| crystal | space group | theory | ΔE_coh (DMC − DFT) [eV atom⁻¹] |
|---|---|---|---|
| SrAl2SiO3N2 | P212121 | diffusion Monte Carlo on cohesion (with LDA's fixed nodes, against r²SCAN) | 0.00 |
| tetragonal Sr₃SiO₅ | I4/mcm | diffusion Monte Carlo on cohesion (with LDA's fixed nodes, against r²SCAN) | -0.03 |
| NaAlSe2 | I4/mcm | diffusion Monte Carlo on cohesion (with LDA's fixed nodes, against r²SCAN) | 0.07 |
| SiSe | Cmc21 | diffusion Monte Carlo on cohesion (with LDA's fixed nodes, against r²SCAN) | 0.04 |
| rhombohedral Al₃Si₂P₃ | R3m | diffusion Monte Carlo on cohesion (with LDA's fixed nodes, against r²SCAN) | -0.04 |
| Sr2CaTeO6 | P21/c | diffusion Monte Carlo on cohesion (with LDA's fixed nodes, against r²SCAN) | -0.20 |
| orthorhombic Ba₂SiS₄ | Pnma | diffusion Monte Carlo on cohesion (with LDA's fixed nodes, against r²SCAN) | -0.03 |
| monoclinic C₅H₁₀N₂F₂ | C2/c | diffusion Monte Carlo on cohesion (with LDA's fixed nodes, against r²SCAN+rVV10) | 0.00 |